Computed values

r2SCAN shifted to the HSE06 gap predicts that Cs4NaAg3F12 in I4/mmm has a calculated onset above band gap of 0.23 eV, an onset of direct absorption at 10 per μm of 1.87 eV and an efficiency of an ideal solar cell 0.5 μm thick by direct absorption of 24.0 %.

r2SCAN+rVV10 shifted to the HSE06 gap gives MgCa2Sb2 in P2_1/c a calculated onset above band gap of 0.64 eV, an onset of direct absorption at 10 per μm of 2.35 eV, a direct absorption at 589 nm of 2.9 per μm and an efficiency of an ideal solar cell 0.5 μm thick by direct absorption of 16.4 %.

r2SCAN+rVV10 shifted to the HSE06 gap gives Ca2BaTe3 in P-3m1 a calculated onset above band gap of 0.88 eV, an onset of direct absorption at 10 per μm of 3.13 eV, a direct absorption at 589 nm of 0.00 per μm and an efficiency of an ideal solar cell 0.5 μm thick by direct absorption of 3.0 %.

r2SCAN+rVV10 shifted to the HSE06 gap gives RbAuSe2 in P4/mbm a calculated onset above band gap of 0.42 eV, an onset of direct absorption at 10 per μm of 2.53 eV, a direct absorption at 589 nm of 0.00 per μm and an efficiency of an ideal solar cell 0.5 μm thick by direct absorption of 14.5 %.

r2SCAN+rVV10 shifted to the HSE06 gap gives C18H22CoN4O16 in P-1 a calculated onset above band gap of 0.08 eV, an onset of direct absorption at 10 per μm of 5.48 eV, a direct absorption at 589 nm of 0.00 per μm and an efficiency of an ideal solar cell 0.5 μm thick by direct absorption of 5.1 %.

r2SCAN+rVV10 shifted to the HSE06 gap gives CuC2NH2Br in P-1 a calculated onset above band gap of 0.36 eV, an onset of direct absorption at 10 per μm of 2.58 eV, a direct absorption at 589 nm of 0.00 per μm and an efficiency of an ideal solar cell 0.5 μm thick by direct absorption of 11.5 %.

r2SCAN shifted to the HSE06 gap gives Nb2RhIrSn2 in Pm a calculated onset above band gap of 0.42 eV, an onset of direct absorption at 10 per μm of 1.99 eV, a direct absorption at 589 nm of 14 per μm and an efficiency of an ideal solar cell 0.5 μm thick by direct absorption of 20.8 %.

r2SCAN+rVV10 shifted to the HSE06 gap gives AuTlPSe2S in C2/m a calculated onset above band gap of 0.51 eV, an onset of direct absorption at 10 per μm of 2.97 eV, a direct absorption at 589 nm of 0.020 per μm and an efficiency of an ideal solar cell 0.5 μm thick by direct absorption of 11.9 %.

r2SCAN+U shifted to the HSE06 gap gives PuMnCd2O6 in R-3 a calculated onset above band gap of 0.05 eV, an onset of direct absorption at 10 per μm of 2.50 eV, a direct absorption at 589 nm of 0.00 per μm and an efficiency of an ideal solar cell 0.5 μm thick by direct absorption of 12.5 %.

r2SCAN+rVV10 shifted to the HSE06 gap gives ZnK3CsSb2 in P6_3/mmc a calculated onset above band gap of 0.17 eV, an onset of direct absorption at 10 per μm of 2.26 eV and an efficiency of an ideal solar cell 0.5 μm thick by direct absorption of 23.4 %.

r2SCAN+rVV10 shifted to the HSE06 gap predicts that HfCrTlSe4 in P2/m has a calculated onset above band gap of 0.20 eV, an onset of direct absorption at 10 per μm of 1.92 eV, a direct absorption at 589 nm of 20 per μm and an efficiency of an ideal solar cell 0.5 μm thick by direct absorption of 28.3 %.

r2SCAN shifted to the HSE06 gap predicts that HfInCuS4 in Imma has a calculated onset above band gap of 0.12 eV, an onset of direct absorption at 10 per μm of 2.44 eV, a direct absorption at 589 nm of 8.0 per μm and an efficiency of an ideal solar cell 0.5 μm thick by direct absorption of 29.8 %.